Calculations on the reaction HfH2* + 2 F* → Hf vacancy + HfH2F2(g) at a top Hf atom (originally bonded to 5 F and 1 O) on amorphous HfO2 film surface carrying 6.7 fluorine atoms per nm² (1.19 nm² cell) with RPBE//r2SCAN+rVV10 (remark: not checked against measurements; one patch of a glass that a learned potential made; the surface is metastable, as it has a lower form) yield an etch product desorption energy of 2.15 eV.
Calculations on a Ga atom (bonded to 4 O at 1.82 to 1.85 Å) in a-Ga-Zn-O (cation ratio Ga:Zn = 5:1) (defect-free, quenched sample 2) with LAK on r2SCAN geometries (remark: such values missed their lab check; a learned potential made the glass) yield a ⁷¹Ga quadrupole coupling constant (C_Q) of 11.7 MHz.
With HSE06 ΔSCF on r2SCAN+rVV10 geometries, we obtain for a C atom (in C11H24N3Zr; bonded to 3 H and N; C-N 1.45 Å; one of 2 alike) of reacted ZrCp(NMe2)3 (turned into C11H24N3Zr (with H from the slab, on O)) on Si(100)-2×1 surface saturated with H–Si–Si–OH dimers, all oriented the same way within a row (coverage 0.85 per nm²) (remark: its lab check passed, but had no case like this; other products may be lower) a C 1s core-electron binding energy (CEBE) from the adsorbate-free substrate's vacuum level on a scale anchored to one measured line of 289.36 eV.
With r2SCAN-D4//rev-vdW-DF2, we obtain for solid Sn(C10H18P2) (C10H18P2 has SMILES CC(C)(C)C1=PC(C(C)(C)C)=P1) (molecular crystal, space group C2/c, 2 formula units per primitive cell) (remark: the same calculation in rev-vdW-DF2 missed its lab check on differences between like compounds) a static-lattice sublimation energy of 92.1 kJ mol⁻¹, a subl. enthalpy (298 K) of 89.0 kJ mol⁻¹ and a D4 vdW part of the vibrationless sublimation energy of 63.8 kJ mol⁻¹.
Calculations on the reaction O-H* + Ru(EtCp)2 → O-Ru(EtCp)* + EtCpH (Ru(EtCp)2 = bis(ethylcyclopentadienyl)ruthenium) at a full inhibitor layer of pyridine (bound by pyridine + H* → C5H6N*; 1.4 per nm²), less one molecule per cell, on amorphous TiO2 with 4.1 OH per nm² (1.46 nm² cell, gas at 10 Pa) with transition-state theory on optB88-vdW//r2SCAN+rVV10 (remark: not checked against measurements; one patch of a glass that a learned potential made; with estimated vibrations) yield a log10 of the net rate per site in s⁻¹ at 150 °C, ignoring competing reactions of -7.7, a log10 of the net rate per site in s⁻¹ at 250 °C, ignoring competing reactions of -6.4 and a log10 of the net rate per site in s⁻¹ at 350 °C, ignoring competing reactions of -5.6.
With r2SCAN with semicore states, we obtain for an O atom (bonded to 4 In at 2.15 to 2.37 Å) in amorphous In2O3 (defect-free, quenched sample 4) (remark: such values missed their lab check; a learned potential made the glass) an oxygen-17 quadrupolar coupling C_Q of -1.62 MHz.
With r2SCAN+rVV10, we obtain for the reaction Si-C + H2 → Si-H + H-C of one molecule with one Si-C bond in hydrogen-free silicon oxycarbide glass with 9 atomic percent carbon (simulated as Si42C10O64) (at one 1.98 Å bond picked for a low transition state and for a low product, with the attacked Si bonded to 3 O and 1 C, and the leaving C to 4 Si at angles of 108°, 108° and 120° to the bond, before the molecule comes) (remark: the glass is a bond-switching model) a Bader atomic charge Q of the attacked silicon centre of 3.09 e and a net Bader charge on the departing C of -2.77 e.
With r2SCAN+rVV10, we obtain for a shorted PbTiO3-based FeCAP (P4mm phase, (001) orientation) with Pt(001) electrodes (13 cation planes thick, ending in TiO2, fcc Pt strained to fit the film, abrupt single-domain model, planes counted from the interface that the polarization points away from) (remark: not checked against measurements) a layer-resolved density of states at EF for cation layer 1 of 0.057 per eV per cation, a layer-resolved density of states at EF for cation layer 2 of 0.0047 per eV per cation, a layer-resolved density of states at EF for cation layer 3 of 0.0022 per eV per cation, a layer-resolved density of states at EF for cation layer 4 of 9.7e-05 per eV per cation, a layer-resolved density of states at EF for cation layer 5 of 6.1e-05 per eV per cation and a layer-resolved density of states at EF for cation layer 6 of 3.8e-06 per eV per cation.
With RPBE-D3//r2SCAN+rVV10, we obtain for SiHCl3 on a-Si3N4 with 4.3 NH2 and 4.3 NH per nm² (coverage 0.86 per nm², intact) (remark: not checked against measurements; one small patch, and a learned potential made the glass; the surface is metastable, as it has a lower form) a ΔE_ads (negative means binding) of -0.73 eV.
Calculations on the dissociative attachment of a free electron to TaF(NH2) (gas phase, products Ta(NH2)⁻ and F) with r2SCAN-D4//ωB97X-D3(BJ) (remark: not checked against measurements; a ground state's spin is unsure) yield a reaction threshold energy from thermochemistry at 0 K of 6.43 eV.
With scalar-relativistic PBE0, we obtain for an isolated Kr⁰–Bi⁰ atom pair (lowest electronic state found, relative to the separate atoms) (remark: not checked against measurements; lacks spin-orbit coupling, which matters here) an interaction energy at a separation of 1.1 Å of 185.0 eV, an interaction energy at a separation of 1.2 Å of 125.4 eV, an interaction energy at a separation of 1.3 Å of 86.45 eV, an interaction energy at a separation of 1.4 Å of 60.25 eV, an interaction energy at a separation of 1.5 Å of 42.25 eV and an interaction energy at a separation of 1.6 Å of 29.74 eV.
With PBE0-D3(BJ), we obtain for the gas-phase reaction [Sc(NH2)3]2 → 2 Sc(NH2)3 (remark: not checked against measurements) a ΔH_298K of dissociation of 249.8 kJ mol⁻¹ and a reaction entropy at a temperature of 298 K and a pressure of 1 bar of 153 J/(mol K).